{"formula": "fluorinated wurtzite-phase ZnO(10-10) carrying 11.9 F/nm²", "case": "surface Zn atom (bonded to 3 F and O, and to Cl of the adsorbate; 1.4 Å below the adsorbate-free surface's top heavy atom) beside reacted AlCl3 (split into AlCl2 (on F and O) and Cl (on Zn)), at a coverage of 0.75/nm²", "xc": "PBEsol ΔSCF on r2SCAN+rVV10 geometries", "remark": "its lab check passed, but had no case like this; the surface is metastable, as it has a lower form; other products may be lower", "Zn 2p3/2 core-level shift with respect to the substrate line [eV]": 0.64}